3C-silicon carbide, C-site N, +1 charge state, 1 × 10²⁰ defects per cm³, excluding phonon scattering by free carriers by r2SCAN + T-matrix and Boltzmann transport (remark: this method missed its lab check on dopants that give free carriers; the defect's scattering is probably a little low; the change in the bonds probably reaches beyond the atoms calculated) => reduction of the lattice thermal conductivity at 300 K 4.2 %, added thermal resistivity at 300 K 0.086 m K/kW